First-principles data

| compound | symmetry | method | remark | result |
|---|---|---|---|---|
| Ga$_{4}$Se$_{3}$S | P6$_{3}$mc, #186 | TASK | - | hole mass (harmonic mean over directions) 0.457 m_e |
| BaSrSi$_{8}$O$_{18}$ | P312, #149 | SOGGA11 | - | hole mass (harmonic mean over directions) 2.168 m_e |
| LuScV$_{2}$O$_{8}$ | I$\bar{4}$, #82 | DFT (PBEsol) | doubtful | hole mass (harmonic mean over directions) 1.876 m_e |
| Na2PtI6 | R-3 | r2SCAN+D3(BJ) | - | hole mass (harmonic mean over directions) 0.642 m_e |
| Ca3Al2GaSi2TaO14 | C2 | DFT-LDA | doubtful | hole mass (harmonic mean over directions) 3.247 m_e |
| Mg$_{5}$HgO$_{6}$ | P$\bar{3}$m1, #164 | r2SCAN meta-GGA | doubtful | hole mass (harmonic mean over directions) 1.159 m_e |
| BaK$_{2}$HfSe$_{3}$S | P1, #1 | BEEF-vdW | doubtful | hole mass (harmonic mean over directions) 2.290 m_e |
| LaBiGa2O6 | R3 | r2SCAN+D3(BJ)-ATM | - | hole mass (harmonic mean over directions) 1.729 m_e |
| La$_{6}$CoO$_{12}$ | R$\bar{3}$, #148 | HSE06 hybrid DFT | - | hole mass (harmonic mean over directions) 3.122 m_e; largest spin moment on one atom 2.507 μB |
| Ag$_{2}$CdSiS$_{3}$Se | Cm, #8 | HLE16 | - | hole mass (harmonic mean over directions) 1.393 m_e |
| RbLiTeBr6 | P312 | PBEsol+D3 | doubtful: it relaxed to a cell whose proportions differ from the given one's by over 8% | hole mass (harmonic mean over directions) 1.815 m_e; shear modulus (Hill average) 4.03 GPa; Young's modulus (Hill average) 11.17 GPa; elastic constant C11 28.85 GPa; elastic constant C12 19.67 GPa |
| LiAu2BiCl6 | R-3 | DFT (PBEsol) | doubtful | hole mass (harmonic mean over directions) 1.647 m_e |
| CsK$_{2}$Cu$_{3}$As$_{2}$ | R$\bar{3}$m, #166 | HSE06 hybrid DFT | - | hole mass (harmonic mean over directions) 0.751 m_e; energy of mixing from K3Cu3As2 and Cs3Cu3As2 in the R-3m structure -17.09 meV/atom |
| GaAl$_{2}$B$_{2}$As$_{5}$ | R3m, #160 | TPSS | - | hole mass (harmonic mean over directions) 0.212 m_e |
| Zn$_{4}$SSe$_{2}$Te | I$\bar{4}$, #82 | r2SCAN meta-GGA | - | hole mass (harmonic mean over directions) 0.292 m_e; shear modulus (Hill average) 29.80 GPa; Young's modulus (Hill average) 77.27 GPa; elastic constant C11 88.50 GPa; elastic constant C12 50.88 GPa; elastic constant C13 50.91 GPa |
| Cs2AcLaS3O | Pm | r2SCAN meta-GGA | doubtful | hole mass (harmonic mean over directions) 1.081 m_e |
| Y2SeH4 | R-3m | WC | - | hole mass (harmonic mean over directions) 0.108 m_e |
| vacancy-ordered double perovskite Cs2TeCl6 | Fm-3m | r2SCAN meta-GGA | - | hole mass (harmonic mean over directions) 2.271 m_e |
| Al$_{3}$BP$_{2}$As$_{2}$ | Pmm2, #25 | DFT (PBEsol) | - | hole mass (harmonic mean over directions) 0.291 m_e; shear modulus (Hill average) 49.64 GPa; Young's modulus (Hill average) 125.8 GPa; Poisson's ratio (Hill average) 0.267; Vickers hardness (empirical estimate) 7.496 GPa |
| MgB$_{2}$GeO$_{6}$ | R$\bar{3}$, #148 | r2SCAN meta-GGA | - | hole mass (harmonic mean over directions) 1.446 m_e |
| CuAgCdSnS$_{4}$ | I$\bar{4}$, #82 | PBEsol+D3(BJ)+U | - | hole mass (harmonic mean over directions) 0.212 m_e |
| Mg$_{2}$CdZnO$_{4}$ | P$\bar{4}$m2, #115 | rMS-RPBEl | - | hole mass (harmonic mean over directions) 0.779 m_e |
| BaSrCdCl6 | Imm2 | GAM | doubtful | hole mass (harmonic mean over directions) 1.621 m_e |
| InTaF6 | R-3 | DFT (PBEsol) | doubtful | hole mass (harmonic mean over directions) 1.060 m_e |
| Cd3Zn2Se4Te | Imm2 | DFT (PBEsol) | doubtful: the gap is so narrow that the bands may be inverted | hole mass (harmonic mean over directions) 0.488 m_e |
| Ba$_{4}$AsBiO | I4mm, #107 | r2SCAN+D3(BJ)-ATM | - | hole mass (harmonic mean over directions) 0.299 m_e |
| SnC2N2O2 | P-1 | rVV10 | - | hole mass (harmonic mean over directions) 1.216 m_e; shear modulus (Hill average) 11.99 GPa; Young's modulus (Hill average) 30.27 GPa; Poisson's ratio (Hill average) 0.263 |
| K$_{3}$PSe$_{3}$S | Cm, #8 | PBEsol+SOC | - | hole mass (harmonic mean over directions) 2.464 m_e |
| YInSe$_{3}$ | P2$_{1}$/m, #11 | DFT (PBEsol) | - | hole mass (harmonic mean over directions) 0.400 m_e; shear modulus (Hill average) 9.70 GPa; Young's modulus (Hill average) 25.78 GPa; Poisson's ratio (Hill average) 0.329; longitudinal speed of sound in a polycrystal 2.766 km/s |
| CaZn$_{4}$SeTe$_{4}$ | Imm2, #44 | r2SCAN meta-GGA | - | hole mass (harmonic mean over directions) 0.676 m_e |
| K$_{6}$OSI$_{2}$ | Fm$\bar{3}$m, #225 | r2SCAN meta-GGA | - | hole mass (harmonic mean over directions) 1.341 m_e |
| Ga$_{5}$As$_{4}$Sb | I$\bar{4}$m2, #119 | r2SCAN+D3(BJ)-ATM | - | hole mass (harmonic mean over directions) 0.106 m_e |